CuRhSnS₄ in P4₁22 was studied in HSE, where its calculated E_g^dir equals 2.05 eV and its bandgap calculated with spin–orbit coupling (SOC) equals 2.00 eV.
Cu₄Ge in I4/m was studied in OFR2, where its atomic volume equals 12.0 A^3/atom.